First-principles data

* BiCuS3Sr (space group P21/m, monoclinic): SevenNet-l3i5 (machine-learned potential) volume 24.1 Å³/atom
* Pd2ScTi (space group P4/mmm, tetragonal), (110) surface plane, slab thickness = 6.7 Å: SOGGA work function 3.74 eV
* Br2Cl4Cs2Hf (space group C2/m, monoclinic), (100) surface plane, slab thickness = 19.1 Å: PBEsol ionization energy 6.10 eV
* Ag5In2Sn2 (space group P-1, triclinic), (001) surface plane, slab thickness = 11.2 Å: optPBE-vdW (remark: doubtful: it includes the strain energy of another functional's geometry) surface energy 0.68 J/m2
* NbRu6Ta2Ti3 (space group P4mm, tetragonal), v_Ta^0 defect (next to 8 Ru, 4 Ta and 2 Ti), pure-element reservoirs, 24-atom supercell: LAK (remark: doubtful: it includes the strain energy of another functional's geometry) formation energy 0.64 eV
* ClErO3Se (space group Pnma, orthorhombic), (010) surface plane, slab thickness = 6.9 Å: HSEsol (remark: doubtful) theoretical band gap 5.22 eV
* Ga3Pt3Y (space group R-3, rhombohedral): r²SCAN density of states within about 0.4 eV of the Fermi level 0.239 states/eV per atom
* AgAlMg2S4 (space group I-42m, tetragonal), (100) surface plane, slab thickness = 8.5 Å: MACE-MPA-0 (machine-learned potential) surface energy 0.84 J/m2
* CoO6Sr2Tc (space group I4/m, tetragonal), (100) surface plane, slab thickness = 10.9 Å: HISS (remark: not the ground state) largest spin moment on one atom 2.957 μB
* In2PdPt2SnY3 (space group Amm2, orthorhombic), (010) surface plane, slab thickness = 13.3 Å: r²SCAN mean distance to the nearest neighbour 2.826 Å, distance between the film's outermost nuclei 11.63 Å, shortest distance between two atoms 2.722 Å
* Ga2AlSb3 (space group P63mc), (10-10) surface, 7.5 Å film: PBEsol electron affinity 4.08 eV
* Ir8Pt (space group I4/mmm, tetragonal), O_i^0 defect, 27 atoms/cell: r²SCAN density of states within about 0.4 eV of the Fermi level 0.942 states/eV per atom
* Zr5Ge3 (space group P63/mcm), Si substituting for Ge, 1 in 12: optB88-vdW density of states within about 0.4 eV of the Fermi level 0.547 states/eV per atom
* AgHf2LiSc2Se8 (space group Imm2, orthorhombic): vdW-DF-cx (remark: doubtful: it includes the strain energy of another functional's geometry) energy of mixing from ScLiHfSe4 and ScAgHfSe4 in the Imma structure 0.647 meV/atom
* BeGe4Mg3P8 (space group C2, monoclinic): HSE06 volume 20.8 Å³/atom
* K2Li2SSe (space group P4mm, tetragonal), P_S defect, substituted fraction x = 1/4: r²SCAN+rVV10 (remark: doubtful: it includes the strain energy of another functional's geometry) substitution energy 3.47 eV
* In6S2Se3Te (space group Cm, monoclinic), nanosheet, number of layers: 1: LDA (remark: doubtful) ionization energy 5.82 eV
* CaK8Se9 (space group Cm, monoclinic), far configuration: r²SCAN lattice constant a 15.16 Å, lattice constant b 15.16 Å, lattice constant c 10.68 Å, shortest distance between the two Ca atoms 6.191 Å
* ordered Si0.5Ge0.25Sn0.25 (space group Fmm2, orthorhombic), (010) surface plane, H-terminated 19.4 Å slab: PBEsol ionization energy 4.16 eV
* In4Si (space group P-1, triclinic): HSE06 formation energy 0.18 eV/atom
* GeLi8O8Sn (space group Amm2, orthorhombic): evGW0@r²SCAN theoretical band gap 6.24 eV
* Ge4HfN8Si (space group R3m, rhombohedral), v_N^0 defect (next to 4 Ge), 28 atoms/cell: optB88-vdW theoretical gap between filled and empty levels 0.000 eV
* MnPdS2 (space group R-3m, rhombohedral), (10-10) surface plane, slab thickness = 5.4 Å: r²SCAN (remark: doubtful) surface energy 0.46 J/m2
* RuTa5W4 (space group P4/mmm, tetragonal), (110) surface plane, slab thickness = 6.8 Å: SevenNet-0 (machine-learned potential) surface energy 2.94 J/m2